First-principles data

Q: What does r²SCAN give for As on Si's site next to S on Si's site in diamond cubic Si [Fd-3m] (charge +1, C3v symmetry)?
A: The average distance between the defect S and its 3 neighbouring Si atoms in a supercell of 64 lattice sites sampled at a single k-point is 2.279 Å and the net integrated spin magnetization is 0 μ_B.

Q: What does HSE06 at r²SCAN's lattice give for the S-vacancy pair (S_C–V_C) in 4H-SiC (4H polytype, 0 charge state, C1 symmetry) (remark: the structure may be metastable in r2SCAN)?
A: The average distance between the defect S atom and 3 neighboring Si atoms is 2.166 Å.